According to r2SCAN meta-GGA, ordered Cd0.5Hg0.5Te (11-20) (R3m) (4.7 Å thick film) has an EA of 3.51 eV. At the DFT (PBEsol) level, La2FeO2S2 (010) (C2/m) (5.8 Å thick film) shows an EA of 2.10 eV. According to WC, ordered ZnS0.5Te0.5 (11-20) (R3m) (6.1 Å thick film) has an EA of 3.73 eV. At the LAK level, HgZnSeTe (11-20) (P3m1) (6.5 Å thick film) shows an EA of 4.01 eV. According to DFT (PBEsol), In2GaAsP2 (010) (Cc) (12.3 Å thick film) has an EA of 4.13 eV. At the DFT (PBE) level, the (11-20) surface of Sc3InN4 (R-3m) (8.1 Å film) shows an EA of 3.23 eV. At the PBE+D3(BJ) level, a (100)-oriented surface of indium aluminum phosphide (InAl2P3) (Cmc21) (17.9 Å thick film) shows an EA of 3.93 eV. At the HSE06 hybrid DFT level, a nanosheet of GeSSe (P3m1) (1-layer slab) (remark: doubtful) shows an EA of 5.33 eV.